Computed values

With mBEEF, we obtain for the point defect Sn_{Fe} in L12 Fe₃Ge (4.17% Sn) an electronic density of states near the Fermi level (within about 0.4 eV) of 0.559 states/eV per atom, a DOS spin polarization near EF of -11.65 %, a net spin magnetisation per cell of 55.81 Bohr magnetons and a largest atomic spin magnetic moment of 2.596 Bohr magnetons.
With SCAN, we obtain for the point defect W_{Zr} in rhombohedral Zr₃O (R3̄c, rhombohedral) (16.7% W) an electronic density of states near the Fermi level (within about 0.4 eV) of 0.649 states/eV per atom.
With r2SCAN, we obtain for the point defect Sc_{Pt} in isoferroplatinum (FePt₃) (4.17% Sc) (remark: not the ground state) an electronic density of states near the Fermi level (within about 0.4 eV) of 0.725 states/eV per atom, a DOS spin polarization near EF of -36.28 %, a net spin magnetisation per cell of 36.68 Bohr magnetons and a largest atomic spin magnetic moment of 3.583 Bohr magnetons.
With r2SCAN+D3(BJ), we obtain for the point defect Zn_{Ga} (3-fold site) in monoclinic GaB₃N₂P₂ (Cm, monoclinic) (1 in 4) an electronic density of states near the Fermi level (within about 0.4 eV) of 0.035 states/eV per atom.